| compound | symmetry | system | method | remark | result |
|---|---|---|---|---|---|
| Ag$_2$ClF$_2$ | Fddd, No. 70 | Br$_{\mathrm{Cl}}$, sublattice concentration 1/6 | HSE | doubtful: the cells may differ in a second way, such as a distortion that only some of them made, so their differences needn't come from the stated change | density of states within about 0.4 eV of the Fermi energy 0.315 states/eV per atom |
| Hf$_6$C$_3$N$_2$O | C2/m, No. 12 | (100) surface plane, 20.5 Å thick layer | r²SCAN | - | density of states within about 0.2 eV of the Fermi energy 0.244 states/eV per atom |
| Ag-Cu-Al compound AgCu$_3$Al$_6$ | P3m1, No. 156 | Pd$_{\mathrm{Cu}}$ (site 1 of 3), sublattice concentration 1/12 | r²SCAN | - | density of states within about 0.4 eV of the Fermi energy 0.242 states/eV per atom |
| Sc-Ru-Co-Rh compound Sc$_8$Ru$_6$CoRh | Cmmm, No. 65 | - | r²SCAN | - | crystal density 7.215 g/cm³; mean nearest-neighbour (NN) spacing 2.750 Å; lattice parameter a 6.370 Å; unit-cell parameter b 12.75 Å; lattice constant c 6.391 Å; average distance d$_{avg}$ from Co to the 8 nearest atoms 2.752 Å |
| NbIr8 | I4/mmm | (110) surface, 5.8 Å film | r²SCAN | - | density of states within about 0.2 eV of the Fermi energy 1.147 states/eV per atom |
| Co3Pd | Pm-3m | (111) surface, 4.1 Å film | v2-sregTM | - | vacuum work function 5.00 eV |
| Hf-Pt compound HfPt$_7$ | C2/m, No. 12 | V$_{\mathrm{Hf}}^{×}$, supercell size: 32 atoms, chemical potential limit: Pt-rich | r²SCAN | - | defect formation enthalpy ΔH$_f$ 0.40 eV |
| lanthanum hafnium antimonide (La$_3$HfSb$_5$) | P6$_3$/mcm, No. 193 | - | MS0 | - | density of states within about 0.4 eV of the Fermi energy 0.291 states/eV per atom |